Computed values

Calculations on Cs2RbI3 (I4/mmm, No. 139) with DFT-PBE yield an electron effective mass of 0.36 electron masses. With PBE+U, we obtain for Ba2SrTi3O9 (Cm) (+0.5% biaxial strain in the (001) plane) (remark: doubtful) an electron effective mass of 0.70 electron masses. With GFN1-xTB (tight binding), we obtain for TiO2(B) (C2/m) (+2% uniaxial strain along [010]) (remark: doubtful) an electron effective mass of 2.57 electron masses. As measured, unstrained TiO2 (anatase, I41/amd) has an electron mass of 1 m_e (smallest effective mass, slightly oxygen-deficient). With mBJ, we obtain for 6H-silicon carbide (P63mc, No. 186) (+1.6% biaxial strain in the (0001) plane) an electron effective mass of 0.49 electron masses. In the lab, unstrained SiC (6H, P63mc) shows an electron mass of 0.69 m_e. Calculations on MgH4As2O8 (P-1, No. 2) with DFT-PBEsol yield an electron effective mass of 0.54 electron masses. With DFT-PBEsol, we obtain for Sr3ReH7 (P63/mmc, No. 194) (+1.5% uniaxial strain along [0001]) an electron effective mass of 0.97 electron masses. With DFT-PBEsol, we obtain for Pb3Zr2O7 (I4/mmm, No. 139) (at 12 GPa) an electron effective mass of 0.39 electron masses. Calculations on α-lanthanum metaborate (+1.2% biaxial strain in the (001) plane) with DFT-PBEsol (remark: doubtful) yield an electron effective mass of 9.26 electron masses. With DFT-r2SCAN, we obtain for SnSi3O8 (Cmmm, No. 65) (+3.38% shear strain between [010] and [001]) an electron effective mass of 0.37 electron masses. Calculations on Zn4S3Se (P3m1, No. 156) with PBE+D3 yield an electron effective mass of 0.16 electron masses. Calculations on K2NiF6 (potassium hexafluoronickelate) (Fm-3m, No. 225) (on the lattice of Rb2NiF6) with DFT-PBE (remark: doubtful) yield an electron effective mass of 3.60 electron masses. Calculations on Li4SbTaO6 (C2, No. 5) with DFT-PBE (remark: doubtful) yield an electron effective mass of 2.36 electron masses. With DFT-r2SCAN, we obtain for clinoenstatite-type magnesium metagermanate an electron effective mass of 0.37 electron masses. With PBE+D3(BJ), we obtain for Ga6Se5S (Cm, No. 8) an electron effective mass of 0.12 electron masses. With PBEsol+D3, we obtain for MgZn2Te3 (P3m1) an electron effective mass of 0.10 electron masses. With DFT-PBE, we obtain for SrPbTiSnO6 (R3m, No. 160) (+0.75% uniaxial strain along [0001]) (remark: doubtful) an electron effective mass of 0.88 electron masses. With DFT-PBEsol, we obtain for YAlN2 (P3m1) an electron effective mass of 0.30 electron masses. With SCAN, we obtain for Li2PbO2 (C2/c, No. 15) an electron effective mass of 0.64 electron masses. With GFN1-xTB (tight binding), we obtain for GeSi2N4 (P21/m, No. 11) (+3% biaxial strain in the (001) plane) an electron effective mass of 1.29 electron masses. With DFT (LDA), we obtain for Ge7C5 (R3, No. 146) an electron effective mass of 0.33 electron masses. With DFT-r2SCAN, we obtain for Na2MoO4 (Cmcm) (on the lattice of Na2CrO4) an electron effective mass of 3.65 electron masses. With DFT-PBE, we obtain for LiAsF6 (lithium hexafluoroarsenate) (R-3, No. 148) (+3% biaxial strain in the (10-10) plane, other dimensions held) an electron effective mass of 1.24 electron masses. With DFT (LDA), we obtain for B1 lithium chloride (at 6 GPa) an electron effective mass of 0.39 electron masses. Calculations on a two-dimensional crystal of SnGe3Se4 (+1.6% biaxial strain in its plane) with rSCAN (remark: doubtful: it relaxed to a cell whose proportions differ from the given one's by over 8%) yield an electron effective mass of 0.63 electron masses. With DFT-PBE, we obtain for Li2TaNbS6 (R3, No. 146) an electron effective mass of 1.22 electron masses. With DFT-PBEsol, we obtain for W3MoS8 (P-6m2) (+1.5% shear strain between [1-100] and [0001]) (remark: doubtful) an electron effective mass of 0.53 electron masses. With DFT (LDA), we obtain for Sr2HfTiO6 (P4/mmm, No. 123) an electron effective mass of 0.60 electron masses. Calculations on CsGeCl3 (caesium germanium chloride) (Pm-3m, No. 221) (on the lattice of CsGeBr3) with DFT-r2SCAN yield an electron effective mass of 0.26 electron masses. Calculations on WCrO6 (Amm2, No. 38) with optB88-vdW yield an electron effective mass of 0.63 electron masses. With rSCAN, we obtain for Ga3Al3P5As (P3m1, No. 156) (+1% biaxial strain in the (0001) plane, other dimensions held) an electron effective mass of 0.32 electron masses. Calculations on Ba3ZrTi2O9 (Pmm2) (at 5 GPa) with DFT-PBEsol yield an electron effective mass of 0.74 electron masses. Calculations on ZrTiO4 (zirconium titanate) (Cm, No. 8) (+3% biaxial strain in the (001) plane, other dimensions held) with DFT (LDA) yield an electron effective mass of 0.68 electron masses.